Compound & Symmetry & Case & Functional & Remark & Result \\
\hline
diamond cubic silicon & Fd-3m & substitutional S, most stable geometry for each charge state & DD-r²SCAN & - & isotropic principal value of the elastic dipole (positive if it expands the crystal) (charge +2, Fermi level at the valence band top) 0.1 eV \\
B2 nickel monoaluminide & Pm-3m & Cu-on-Al substitution & r2SCAN meta-GGA & not checked against measurements & isotropic principal value of the elastic dipole (positive if it expands the crystal) -2.1 eV \\